Task: estimate the RPBE on rescaled r²SCAN geometries result for a B interstitial (B_i) in VC (vanadium(IV) carbide) in No. 225 (most favorable B site, 4 C + 4 V coordination, μ_B = μ(α-rhombohedral B)) (remark: not checked against measurements; run without spin, though r2SCAN would give the crystal moments).
Answer: energy of solution ΔE_sol (ZPE not included) 1.57 eV

Task: estimate the RPBE on r²SCAN geometries result for a substitutional Sn impurity at the Mo site (Sn_Mo) in Mo3Si (trimolybdenum silicide) in No. 223 (chemical potentials bounded by the elemental phases or spontaneous vacancy formation, competing compounds not considered) (remark: not checked against measurements).
Answer: defect formation energy of dissolved Sn, Mo-rich chemical potentials, bulk Sn reference 3.22 eV and defect formation energy of dissolved Sn, Si-rich chemical potentials, bulk Sn reference 2.81 eV